| formula | case | method | remark | log10 of the desorption rate constant in s⁻¹ (200 °C) | log10 of the desorption rate constant in s⁻¹ (300 °C) | log10 of the desorption rate constant in s⁻¹ (400 °C) |
|---|---|---|---|---|---|---|
| Al(CH3)BrCl adsorbed on Al-terminated γ-TiAl(110) | - | detailed balance with unit sticking on r²SCAN+rVV10//rev-vdW-DF2 | the same calculation in rev-vdW-DF2 missed its lab check on binding energies; the slab's lower magnetic state isn't used | -2.1 | 1.3 | 3.6 |
| PH3 adsorbed on Al/Ir-terminated IrAl(110) | - | detailed balance with unit sticking on optB88-vdW//rev-vdW-DF2 | the same calculation in rev-vdW-DF2 missed its lab check on binding energies | -1.4 | 1.5 | 3.6 |
| adsorbed (CH3)2NNH2 on Ru(0001) | - | detailed balance with unit sticking on rev-vdW-DF2 | this method missed its lab check on binding energies | -0.5 | 2.6 | 4.8 |
| SiCl4 adsorbed on Si/Ti-terminated Ti5Si3(0001) | - | detailed balance with unit sticking on RPBE//rev-vdW-DF2 | the same calculation in rev-vdW-DF2 missed its lab check on binding energies; its magnetic state may differ from rev-vdW-DF2's; the program warned about an electronic state; some starts fell apart, so it may be short-lived | 6.8 | 8.4 | 9.4 |
| Ni(tmeda)Cl2 adsorbed on Al/Ni-terminated NiAl(110) | tmeda: tetramethylethylenediamine | detailed balance with unit sticking on r²SCAN+rVV10//rev-vdW-DF2 | the same calculation in rev-vdW-DF2 missed its lab check on binding energies; may be bound too weakly, as this method favours another spin | 1.9 | 4.4 | 6.2 |
| atomic Cl adsorbed on Al-terminated Al3Ta(110) | - | detailed balance with unit sticking on RPBE//rev-vdW-DF2 | the same calculation in rev-vdW-DF2 missed its lab check on binding energies | -23.2 | -16.7 | -12.1 |
| adsorbed SiF2 on Si-terminated NiSi2(111) | - | detailed balance with unit sticking on RPBE//rev-vdW-DF2 | the same calculation in rev-vdW-DF2 missed its lab check on binding energies | 6.2 | 8.0 | 9.2 |
| Al(N(CH3)2)2(acac) adsorbed on Al-terminated θ-CuAl2(001) | acac: acetylacetonate | detailed balance with unit sticking on r²SCAN+rVV10//rev-vdW-DF2 | the same calculation in rev-vdW-DF2 missed its lab check on binding energies | -10.6 | -5.1 | -1.2 |
| CH3CHCHC(CH3)O adsorbed on Al-terminated RuAl(100) | - | detailed balance with unit sticking on r²SCAN+rVV10//rev-vdW-DF2 | the same calculation in rev-vdW-DF2 missed its lab check on binding energies | -9.2 | -4.3 | -0.9 |
| adsorbed SiH4 on Co/Si-terminated CoSi(100) | - | detailed balance with unit sticking on RPBE//rev-vdW-DF2 | the same calculation in rev-vdW-DF2 missed its lab check on binding energies | 10.7 | 11.6 | 12.1 |
| RuCl2(CO)3/RuSi(110) (CsCl-type, Ru/Si-terminated) | - | detailed balance with unit sticking on rev-vdW-DF2 | this method missed its lab check on binding energies | -14.7 | -8.9 | -4.9 |
| adsorbed SiBr2Cl2 on Si-terminated NbSi2(10-12) | - | detailed balance with unit sticking on optB88-vdW//rev-vdW-DF2 | the same calculation in rev-vdW-DF2 missed its lab check on binding energies | 11.4 | 12.2 | 12.8 |
| CH3C(CH2)NH2 adsorbed on Ni-terminated δ-Ni2Si(100) (axes b < a < c) | - | detailed balance with unit sticking on optB88-vdW//rev-vdW-DF2 | the same calculation in rev-vdW-DF2 missed its lab check on binding energies | -0.6 | 2.6 | 4.9 |
| cyclo[C(CH3)(SiCl3)CHCHCHCH] adsorbate on PtSi(011) with Si termination (axes b < a < c) | - | detailed balance with unit sticking on optB88-vdW//rev-vdW-DF2 | the same calculation in rev-vdW-DF2 missed its lab check on binding energies | 0.6 | 3.9 | 6.1 |
| N2 adsorbed on Al/Co-terminated CoAl(110) | - | detailed balance with unit sticking on rev-vdW-DF2 | this method missed its lab check on binding energies | 6.2 | 7.8 | 8.9 |
| adsorbed TiI4 on Al-terminated Al3Ti(110) | - | detailed balance with unit sticking on optB88-vdW//rev-vdW-DF2 | the same calculation in rev-vdW-DF2 missed its lab check on binding energies | -7.4 | -3.1 | -0.1 |
| SiH3N(C(CH3)(NCH3))(CH3)* on Cu(111) | - | detailed balance with unit sticking on optB88-vdW//rev-vdW-DF2 | the same calculation in rev-vdW-DF2 missed its lab check on binding energies; some starts fell apart, so it may be short-lived | 10.7 | 12.2 | 13.2 |
| TaF5 adsorbed on N-terminated ε-TaN(10-11) | - | detailed balance with unit sticking on r²SCAN+rVV10//rev-vdW-DF2 | the same calculation in rev-vdW-DF2 missed its lab check on binding energies; some starts fell apart, so it may be short-lived | -22.8 | -15.7 | -10.8 |
| H2O adsorbed on Pt(111) | - | detailed balance with unit sticking on optB88-vdW//rev-vdW-DF2 | the same calculation in rev-vdW-DF2 missed its lab check on binding energies | 10.9 | 11.5 | 11.8 |
| adsorbed BBr3 on Mo(111) | - | detailed balance with unit sticking on RPBE//rev-vdW-DF2 | the same calculation in rev-vdW-DF2 missed its lab check on binding energies; some starts fell apart, so it may be short-lived | -3.6 | -0.2 | 2.2 |
| adsorbed CH3CH(CH3)OH on Ni(111) | - | detailed balance with unit sticking on r²SCAN+rVV10//rev-vdW-DF2 | the same calculation in rev-vdW-DF2 missed its lab check on binding energies | 7.5 | 9.1 | 10.1 |
| adsorbed C2H6 on silicon-terminated MoSi2(10-11) (hexagonal polymorph) | - | detailed balance with unit sticking on r²SCAN+rVV10//rev-vdW-DF2 | the same calculation in rev-vdW-DF2 missed its lab check on binding energies | 11.6 | 11.9 | 12.1 |
| Al(Me-amd)(C2H5)2 adsorbed on Al/Rh-terminated RhAl(110) | Me-amd: N,N'-dimethylacetamidinate | detailed balance with unit sticking on optB88-vdW//rev-vdW-DF2 | the same calculation in rev-vdW-DF2 missed its lab check on binding energies | 2.1 | 5.5 | 7.8 |
| CO* on Si-terminated t-WSi2(112) | - | detailed balance with unit sticking on rev-vdW-DF2 | this method missed its lab check on binding energies | 7.6 | 9.1 | 10.0 |
| adsorbed C6H6 on Co(0001) | - | detailed balance with unit sticking on optB88-vdW//rev-vdW-DF2 | the same calculation in rev-vdW-DF2 missed its lab check on binding energies | 1.1 | 3.7 | 5.5 |
| adsorbed NiCl2 on Ni/Si-terminated NiSi(111) | - | detailed balance with unit sticking on optB88-vdW//rev-vdW-DF2 | the same calculation in rev-vdW-DF2 missed its lab check on binding energies | -25.1 | -17.8 | -12.7 |
| adsorbed C2H4 on Si-terminated CoSi2(111) | - | detailed balance with unit sticking on rev-vdW-DF2 | this method missed its lab check on binding energies | 9.4 | 10.7 | 11.6 |
| adsorbed (CH3)2NNH2 on N/Ti-terminated TiN(100) | - | detailed balance with unit sticking on optB88-vdW//rev-vdW-DF2 | the same calculation in rev-vdW-DF2 missed its lab check on binding energies | 5.3 | 7.4 | 8.9 |
| HCN* on Si-terminated IrSi(011) (setting with b < a < c) | - | detailed balance with unit sticking on rev-vdW-DF2 | this method missed its lab check on binding energies | 3.8 | 6.1 | 7.7 |
| SiBr4 adsorbed on the Si-terminated HfSi(210) surface (b < c < a) | - | detailed balance with unit sticking on rev-vdW-DF2 | this method missed its lab check on binding energies | 7.3 | 8.8 | 9.8 |
| CF4 adsorbed on Rh(211) | - | detailed balance with unit sticking on rev-vdW-DF2 | this method missed its lab check on binding energies | 13.2 | 13.3 | 13.3 |
| adsorbed H2O on Sc–Si-terminated ScSi(010) (lattice constants ordered c < a < b) | - | detailed balance with unit sticking on rev-vdW-DF2 | this method missed its lab check on binding energies | 6.5 | 8.0 | 8.9 |